Computed values

With PBEsol, we obtain for SiO2: α-quartz with 1 O and 1 H added, in charge state +1, structure f59cdb an E − E_initial of 0.23 eV. With PBEsol, we obtain for MoS2: monolayer MoS2 with 2 Ni and 1 Re added, and 1 Mo and 1 S removed, structure d6e8f0 an E − E_initial of -0.33 eV. With PBEsol, we obtain for SiC: 4H-SiC with 3 C, 1 P and 1 H added, and 1 Si removed, in charge state +1, structure 0aa3bc an E − E_initial of -0.75 eV. Calculations on HfO2: monoclinic HfO2 with 1 F, 1 La and 1 O added, and 1 Hf removed, in charge state −2, structure 4c7dd1 with PBEsol yield an E − E_initial of 0.57 eV. Calculations on TiN: the TiN(001) surface with 2 O, 1 W and 3 H added, structure 16208d with PBEsol yield an E − E_initial of -9.04 eV. Calculations on AlN: AlN with 1 C, 1 Si and 2 H added, and 1 Al and 1 N removed, structure 0dec74 with r2SCAN yield an E − E_initial of -1.14 eV. Calculations on Si: silicon with 1 B and 2 P added, and 2 Si removed, in charge state +1, structure 76e9ec with PBEsol yield an E − E_initial of -1.27 eV. With PBEsol, we obtain for ZrO2: monoclinic ZrO2 with 1 C and 2 Si added, and 2 Zr removed, structure 9ebf9d an E − E_initial of -0.37 eV. Calculations on Al2O3: the α-Al2O3(0001) surface with 1 C, 1 F, 1 O and 1 H added, structure 200db0 with PBEsol yield an E − E_initial of -1.01 eV. Calculations on GaN: GaN with 1 C and 1 O added, and 1 N removed, in charge state +2, structure c45c6a with PBEsol yield an E − E_initial of -1.30 eV. Calculations on In2O3: In2O3 with 1 N, 2 O and 1 H added, structure 66b48b with PBEsol yield an E − E_initial of -0.16 eV. Calculations on Ge: germanium with 1 F and 1 Ge added, in charge state +1, structure e71005 with PBEsol yield an E − E_initial of -1.11 eV. Calculations on Cu: the Cu(100) surface with 2 Cu and 1 Si added, structure 41e3da with PBEsol yield an E − E_initial of -0.87 eV. With PBEsol, we obtain for C: diamond with 1 B and 1 S added, and 4 C removed, structure 5e2a8c an E − E_initial of -0.50 eV. With PBEsol, we obtain for BN: monolayer hexagonal BN with 1 C, 1 N and 1 H added, structure 3e098a an E − E_initial of 0.77 eV. With PBEsol, we obtain for WS2: monolayer WS2 with 3 W removed, structure 7a314e an E − E_initial of -1.24 eV.